Calculated properties

When TiSnSe2S2 in #10 (2 + 2 superlattice) is calculated with DFT-LDA (remark: doubtful: it includes the strain energy of another functional's geometry), the formation energy is -0.8 eV per atom.